Calculated properties

## Lu<sub>2</sub>Ni<sub>2</sub>In (Cmmm)
r²SCAN results
width of the hyperbolic frequency range: 0.00 eV
mean interband ε″ (800–2500 nm): 34

## HfTiFe<sub>4</sub> (F-43m)
r²SCAN results
shear elastic modulus: 93.1 GPa
modulus of elasticity: 232 GPa
lateral contraction ratio ν: 0.24
ρ: 8.96 g/cc
bulk modulus −V(∂P/∂V): 151 GPa
universal elastic anisotropy index: 0.15

## WFe<sub>2</sub>P<sub>12</sub> (Pbcn)
r²SCAN results
shear elastic modulus: 134 GPa
modulus of elasticity: 315 GPa
lateral contraction ratio ν: 0.17
ρ: 5.13 g/cc
bulk modulus −V(∂P/∂V): 160 GPa
universal elastic anisotropy index: 0.03

## Ca<sub>3</sub>Ag<sub>2</sub>Au (P4/mmm)
r²SCAN results
Ag 4d orbital occupancy per atom: 9.9
occupied Ag 4d band center relative to the Fermi level: -5.06 eV
Au 5d orbital occupancy per atom: 9.8
occupied Au 5d band center relative to the Fermi level: -4.75 eV

## B<sub>3</sub>N<sub>3</sub>Cl<sub>6</sub> (R3)
r²SCAN+rVV10 results
unsigned quadrupole coupling constant (QCC) of N: 5.25 MHz
highest ν<sub>NQR</sub>(N): 4.61 MHz

## Sr<sub>2</sub>MgPt<sub>4</sub>Si<sub>3</sub> (P-4m2)
r²SCAN results
interband contribution to ε<sub>2</sub> at 0.5 eV: 84
interband contribution to ε<sub>2</sub> at 0.75 eV: 50
interband contribution to ε<sub>2</sub> at 1 eV: 30
interband contribution to ε<sub>2</sub> at 1.25 eV: 20
interband contribution to ε<sub>2</sub> at 1.5 eV: 16
interband contribution to ε<sub>2</sub> at 2 eV: 10

## Mg<sub>14</sub>ZnAlO<sub>16</sub> (Pmmm)
r²SCAN results
volume-normalised absorption cross-section of a small spherical particle in water over 400–700 nm: 6.8 μm²/μm³
volume-normalised absorption cross-section of a small spherical particle in water over 700–1350 nm: 11 μm²/μm³

## Co<sub>4</sub>ZnGa<sub>11</sub> (P2/m)
r²SCAN results
volume-normalised absorption cross-section of a small spherical particle in water over 400–700 nm: 7.0 μm²/μm³
volume-normalised absorption cross-section of a small spherical particle in water over 700–1350 nm: 3.7 μm²/μm³

## Ca<sub>2</sub>PtSi<sub>2</sub> (C2/m)
r²SCAN results
resistivity × MFP, worst axis: 51.1 ×10⁻¹⁶ Ω m²

## Sc<sub>2</sub>Zn<sub>2</sub>Ga (P4/mbm)
r²SCAN results
ħω_p (intraband, unscreened): 4.05 eV
smallest principal Drude plasma energy ħω_p: 3.95 eV
lowest plasmon frequency: 13.95 eV
LSPR quality factor −ε′/ε″ (λ = 633 nm): 0.17
solar energy absorption of an opaque layer: 41 %
visible light transmission (VLT) through a 10 nm film: 26 %

## 6H-CsNiF3 (P63/mmc)
r²SCAN+U shifted to the HSE06 gap results
threshold energy for direct absorption of 1 per micrometer: 6.20 eV
calculated absorption onset relative to the band gap: 0.30 eV
threshold energy for direct absorption of 10 per micrometer: 6.29 eV
α<sub>dir</sub>(589 nm): 0.00 per μm
photovoltaic efficiency limit of a 0.5 μm film from direct optical transitions: 0.0 %

## Ca<sub>3</sub>LaBi<sub>3</sub> (P2<sub>1</sub>3)
r²SCAN shifted to the HSE06 gap+SOC results
static refractive index n(0): 3.81
high-frequency dielectric constant: 14.5
optical constant n at 589 nm: 3.78
threshold energy for direct absorption of 1 per micrometer: 0.72 eV
calculated absorption onset relative to the band gap: 0.13 eV
threshold energy for direct absorption of 10 per micrometer: 1.30 eV